Calculated properties

Within harmonic transition-state theory on rev-vdW-DF2, the reaction Ru(CO)4* → Ru(CO)3* + CO* on Ru/Si-terminated CsCl-type RuSi(110) precovered with 16.5 Ru per nm² (0.97 nm² cell) (remark: this method missed its lab check on clean surfaces' barriers; the program warned about an electronic state; an adsorbed state may be short-lived; it may split as it lands; may be too fast, as any rise to the separated fragments isn't counted) is found to have a log10 k$_f$(200 °C) in s⁻¹ of 12.5, a log10 k$_f$(300 °C) in s⁻¹ of 12.5 and a log10 k$_f$(400 °C) in s⁻¹ of 12.6.

O vacancy in the vicinity of the a-SiO$_2$/a-Y$_2$O$_3$ interface (5.6 Å into the amorphous SiO2 from interface 1, at a site bonded to 2 Si, Fermi level at the VBM of amorphous Y2O3, against O2 molecules) was studied in DFT-HSE06 (remark: one site in one model; includes a wider rearrangement of the stack; an unsure charge correction; not checked against measurements), where its ΔH$_f$ (q = +2) equals 1.76 eV.

the elementary step CH$_3$CH$_2$NCH$_2$* + * → CH$_2$CH$_2$NCH$_2$* + H* on Ni$_2$Al$_3$(10$\bar{1}$1) with Al termination was studied in rev-vdW-DF2 (remark: this method missed its lab check), where its E$_{TS}$ − E$_{IS}$, with the adsorbed reactant as initial state equals 1.65 eV and its TS energy vs. gas-phase reactant equals -0.92 eV.

A substitutional silver impurity at the indium site in bixbyite In$_2$O$_3$ (Ia$\bar{3}$, no. 206) (on the In site with 6 O neighbours at a mean 2.19 Å, net spin 0 μB at charge 0 and 1 μB at charge -1) was studied in HISS (remark: such values missed their lab check), where its Franck–Condon relaxation energy in charge state 0 after a vertical transition from charge state -1 equals 1.11 eV, its Huang–Rhys factor in charge state 0, starting from the geometry of charge state -1 equals 23, its effective harmonic phonon energy of the q = 0 potential energy curve in the 0/-1 configuration coordinate diagram equals 45 meV, its Franck–Condon relaxation energy in charge state -1 after a vertical transition from charge state 0 equals 1.26 eV, its Huang–Rhys factor in charge state -1, starting from the geometry of charge state 0 equals 29 and its effective harmonic phonon energy of the q = -1 potential energy curve in the 0/-1 configuration coordinate diagram equals 41 meV.

gaseous GeF2(OH)2 (name: difluorodihydroxygermane) was studied in binary-encounter-Bethe (BEB) theory on G0W0 levels//ωB97X-D3(BJ) (remark: not checked against measurements), where its ionization rate constant K$_{iz}$ for Maxwellian electrons at T$_e$ = 2 eV equals 3.6e-17 m³/s, its ionization rate constant K$_{iz}$ for Maxwellian electrons at T$_e$ = 3 eV equals 5.3e-16 m³/s, its ionization rate constant K$_{iz}$ for Maxwellian electrons at T$_e$ = 5 eV equals 5.5e-15 m³/s and its ionization rate constant K$_{iz}$ for Maxwellian electrons at T$_e$ = 10 eV equals 4e-14 m³/s.

Within DFT-r2SCAN, an O atom (bonded to 3 In and 1 Zn; 3.64 Å from the defect) at an O vacancy (charge +2; the missing O was bonded to 2 Ga and 1 Zn; nearest metals Zn at 2.1 Å, Ga at 2.4 Å, Zn at 2.9 Å, Ga at 2.9 Å and In at 3.1 Å) in amorphous InGaZnO4 (remark: not checked against measurements; a learned potential made the glass; without the cell's charged background, about 0.2 eV higher per unit of positive charge; with the core hole its sign may differ) is found to have an initial-state contribution to the O 1s binding energy shift from the average over O atoms in the defect-free film of 0.10 eV and a change in the atom's initial-state O 1s binding energy on introducing the defect of 0.07 eV.

Within HSE06 at r²SCAN's lattice, C on O's site next to Ga on Zr's site in monoclinic ZrO2 (P21/c) (charge +2, at a 3-fold site of O, C1 symmetry, local vibrational mode: the highest of 2) (remark: its lab check passed, but had no case like this) is found to have a harmonic vibrational frequency of 1238 cm-1.

Within DD-PBE0 on HSE06 geometries, the complex formed by nitrogen on a lattice site and selenium on a lattice site in diamond cubic Si (charge 0, spin 1/2, about C3v symmetry, nucleus: Si with 4 Si at 2.36 Å, 5.88 Å from the atom with the most spin, mean of 6 alike) (remark: the cell is far too small for this state; sensitive to the k-mesh) is found to have a local spin population from Voronoi analysis of 0.007 electrons.